Computed values

clean Cu(111) surface, reaction [C6H6N]* + Ru(EtCp)2 → EtCp* + [C6H6N]Ru(EtCp) (Ru(EtCp)2 = bis(ethylcyclopentadienyl)ruthenium) at a full inhibitor layer of aniline (bound by aniline → C6H6N* + ½ H2; 5.4 per nm²), less one molecule per cell,, 1.48 nm² surface unit cell
functional: r2SCAN+rVV10
remark: not checked against measurements; a higher saddle may lie on the way; a surface atom is drawn up, over an unknown barrier; an inhibitor lifts off the surface, over an unknown barrier; from a constrained structure, not a true saddle; the products lie above the transition state
transition-state energy relative to the separated reactants: 3.40 eV

wurtzite CoO(0001) with 5.7 bridging OH per nm² (a model of cobalt's native oxide), reaction MoO2Cl2 → MoO2Cl* + Cl* at a full inhibitor layer of acetylacetone (enol) (bound by Hacac + OH* → C5H7O2* + H2O; 2.8 per nm²), 1.40 nm² cell
functional: optB88-vdW//r2SCAN+rVV10
remark: not checked against measurements; this method nearly closes the oxide's gap
adsorbed-product state energy with respect to the isolated reactants: -2.14 eV

amorphous HfO2 with 6.7 OH per nm², HfCl4 adsorbed on a full inhibitor layer of aniline (bound by aniline + OH* → C6H6N* + H2O; 4.2 per nm²), less one molecule per cell,, 1.19 nm² cell
functional: transition-state theory on optB88-vdW//r2SCAN+rVV10
remark: not checked against measurements; it binds more strongly between the inhibitors; one patch of a glass that a learned potential made; rates may be too high at low temperature; with estimated vibrations
molecular desorption activation energy from the local Arrhenius slope at 250 °C: 0.82 eV
log10 of the rate coefficient for molecular desorption in s⁻¹ at 150 °C: 8.4
log10 of the rate coefficient for molecular desorption in s⁻¹ at 250 °C: 10.3
log10 of the rate coefficient for molecular desorption in s⁻¹ at 350 °C: 11.5

methylated amorphous SiO2 (a model of SiOCH), with 2.8 Si-CH3 and 1.4 OH per nm², reaction CoCp(CO)2 → Co(C5H5)(CO)* + CO (CoCp(CO)2 = dicarbonyl(cyclopentadienyl)cobalt) at a full inhibitor layer of acetic acid (bound by AcOH + OH* → C2H3O2* + H2O; 0.7 per nm²), 1.45 nm² cell
functional: rev-vdW-DF2//r2SCAN+rVV10
remark: not checked against measurements; one patch of a glass that a learned potential made; the slab may have a lower form
transition-state energy relative to the separated reactants: 1.60 eV
reaction barrier from the adsorbed state: 2.18 eV
change in transition-state energy due to the inhibitor (inhibited − uninhibited, most favorable site on each): 0.32 eV
adsorbed-product state energy with respect to the isolated reactants: 1.44 eV
ΔE_rxn (separated reactants → separated products): 1.67 eV

clean W(110) surface, H2O adsorbed on a full inhibitor layer of isopropanol (bound by iPrOH → C3H7O* + ½ H2; 4.0 per nm²), 1.48 nm² surface unit cell
functional: transition-state theory on optB88-vdW//r2SCAN+rVV10
remark: r2SCAN+rVV10 missed its lab check on layers' densities and losses; includes a rearrangement of the surface
molecular desorption activation energy from the local Arrhenius slope at 250 °C: 0.38 eV
log10 of the rate coefficient for molecular desorption in s⁻¹ at 150 °C: 11.8
log10 of the rate coefficient for molecular desorption in s⁻¹ at 250 °C: 12.7

amorphous MoO3 with 4.1 OH/nm² (model of the native oxide on Mo), (2,4-dimethylpentadienyl)(ethylcyclopentadienyl)ruthenium adsorbed, 1.46 nm² surface unit cell
functional: transition-state theory on r2SCAN+rVV10
remark: not checked against measurements; an electron probably moves on adsorption; its electronic state is in doubt; one patch of a glass that a learned potential made; the adsorbed molecule is an ion
molecular desorption activation energy from the local Arrhenius slope at 250 °C: 1.60 eV
log10 of the pre-exponential factor for molecular desorption in s⁻¹ at 250 °C: 17.5
log10 of the rate coefficient for molecular desorption in s⁻¹ at 150 °C: -1.6
log10 of the rate coefficient for molecular desorption in s⁻¹ at 250 °C: 2.1
log10 of the rate coefficient for molecular desorption in s⁻¹ at 350 °C: 4.5
log10 of the rate coefficient for molecular desorption in s⁻¹ at 450 °C: 6.3

bare Ru(0001), tricarbonyl(trimethylenemethane)ruthenium adsorbed on a full inhibitor layer of phenylphosphonic acid (bound by PhPO3H2 → PC6H6O3* + ½ H2; 1.9 per nm²), less one molecule per cell,, 1.57 nm² cell
functional: transition-state theory on r2SCAN+rVV10
remark: not checked against measurements; with estimated vibrations
molecular desorption activation energy from the local Arrhenius slope at 250 °C: 3.97 eV
log10 of the pre-exponential factor for molecular desorption in s⁻¹ at 250 °C: 18.2
log10 of the rate coefficient for molecular desorption in s⁻¹ at 150 °C: -29.1
log10 of the rate coefficient for molecular desorption in s⁻¹ at 250 °C: -20.0
log10 of the rate coefficient for molecular desorption in s⁻¹ at 350 °C: -13.9

clean (100)-oriented TiN surface, inhibitor layer of phenol (bound by phenol → C6H5O* + ½ H2), 1.78 nm² surface unit cell
functional: rev-vdW-DF2//r2SCAN+rVV10
remark: r2SCAN+rVV10 missed its lab check on layers' densities and losses; its electronic state is in doubt
mean reaction energy of the molecules added between 0 and 0.6 per nm²: -1.63 eV

Si0.5Ge0.5(100) terminated with OH on the Si atom and H on the Ge atom of every dimer, on alternate sides of the row, reaction O-[C3H9Si]* + HfCl4 → O-HfCl3* + [C3H9Si]Cl at a full inhibitor layer of (dimethylamino)trimethylsilane (bound by SiMe3(NMe2) + H* → SiC3H9* + C2H7N; 3.3 per nm²), surface cell area 1.22 nm², p = 10 Pa
functional: transition-state theory on r2SCAN+rVV10
remark: not checked against measurements; a higher saddle may lie on the way; one random arrangement of the alloy; with estimated vibrations
activation energy of the reaction from the adsorbed state, from the local Arrhenius slope at 250 °C: 2.59 eV
base-10 logarithm of the Arrhenius A factor for reaction from the adsorbed precursor state in s⁻¹ at 250 °C: 12.2
log10(k/s⁻¹) from the adsorbed state at 250 °C: -12.7
log kb (base 10, backward reaction, s⁻¹) at 250 °C: 7.4
decadic logarithm of the reaction probability per incident molecule at 250 °C: -26.9

a-InGaZnO4 slab with 6.9 surface OH per nm², reaction Ru(tmm)(CO)3 → Ru(tmm)(CO)2* + CO (Ru(tmm)(CO)3 = tricarbonyl(trimethylenemethane)ruthenium) at a full inhibitor layer of aniline (bound by aniline + OH* → C6H6N* + H2O; 4.3 per nm²), less one molecule per cell,, 1.16 nm² surface unit cell
functional: r2SCAN+rVV10
remark: one patch of a glass that a learned potential made; the slab has a lower form
reacting Ru-O distance at the transition state: 2.65 Å
reacting Ru-C distance at the transition state: 2.88 Å

Co(0001) (clean) vs. a-SiO2 (4.1 OH nm⁻²), initial uptake of tricarbonyl(1,3-cyclohexadiene)ruthenium with no inhibitor, precursor partial pressure 10 Pa
functional: transition-state theory on rev-vdW-DF2//r2SCAN+rVV10 (no better than guessing on published processes)
remark: this method missed its lab check on sticking probabilities; first steps on ideal surfaces, not a film's selectivity; one patch of a glass that a learned potential made; the limits are for a further step that takes 1 s or no time; the slab has a lower form; this approach missed its lab check on selectivity; uptake on Co(0001) may be too high; uptake on SiO2 may be too low
lower limit of the common logarithm of the Co(0001)-to-SiO2 uptake-rate ratio at 150 °C: 5.1
lower limit of the common logarithm of the Co(0001)-to-SiO2 uptake-rate ratio at 250 °C: 5.2
lower limit of the common logarithm of the Co(0001)-to-SiO2 uptake-rate ratio at 350 °C: 5.3
upper end of the range of log10(rate on Co(0001) / rate on SiO2) for uptake at 150 °C: 14.5
upper end of the range of log10(rate on Co(0001) / rate on SiO2) for uptake at 250 °C: 14.6
upper end of the range of log10(rate on Co(0001) / rate on SiO2) for uptake at 350 °C: 12.9

(2×1)-O/Mo(110) with 1/2 ML of O at 3-fold sites, reaction [C6H6N]* + HfCl4 → Cl* + [C6H6N]HfCl3* at a full inhibitor layer of aniline (bound by aniline → C6H6N* + ½ H2; 3.9 per nm²), less one molecule per cell,, 1.82 nm² surface unit cell
functional: r2SCAN+rVV10
remark: not checked against measurements; the top may be a constrained point on the way into the layer
transition-state energy relative to the separated reactants: -0.02 eV

clean NiSi(010) (Pnma setting, b the shortest axis), tricarbonyl(2,3-dimethylbutadiene)ruthenium adsorbed, 1.13 nm² surface unit cell
functional: r2SCAN+rVV10
remark: a lower, reacted state exists; includes a rearrangement of the surface; the slab has a lower form
shortest distance from the molecule's C to the surface's Si: 1.81 Å
shortest distance from the molecule's O to the surface's Si: 1.74 Å
shortest distance from the molecule's C to the surface's Ni: 1.83 Å
maximum C-O bond elongation upon adsorption: 18 %
Bader net charge of the adsorbate: -2.26 e

Si(100)-(2×1), with one H on each dimer atom, reaction Si-H* + Hf(OiPr)4 → Si-Hf(OiPr)3* + iPrOH (Hf(OiPr)4 = tetraisopropoxohafnium), 2.36 nm² cell
functional: r2SCAN+rVV10
remark: not checked against measurements
adsorbed-product state energy with respect to the isolated reactants: -0.01 eV
ΔE_rxn (separated reactants → separated products): 0.57 eV
reaction energy for desorption of the gaseous product: 0.58 eV

clean distorted cubic-phase TaN(100), pentakis(dimethylamido)tantalum adsorbed on a full inhibitor layer of bis(dimethylamino)dimethylsilane (bound by SiMe2(NMe2)2 → SiC4H12N* + C2H6N*; 1.3 per nm²), 1.54 nm² surface unit cell
functional: r2SCAN+rVV10
remark: not checked against measurements; its electronic state is in doubt; the ideal slab's distortion is peculiar to this cell
energy change on adsorption of the intact molecule (negative if bound): -0.89 eV

a-Al2O3 slab with 7.2 surface OH per nm², diethylzinc adsorbed on a full inhibitor layer of aniline (bound by aniline + OH* → C6H6N* + H2O; 4.5 per nm²), 1.11 nm² surface unit cell
functional: transition-state theory on ωB97M-V//r2SCAN+rVV10
remark: not checked against measurements; one patch of a glass that a learned potential made; the slab has a lower form; with estimated vibrations
log10 of the rate coefficient for molecular desorption in s⁻¹ at 150 °C: 11.9
log10 of the rate coefficient for molecular desorption in s⁻¹ at 250 °C: 12.9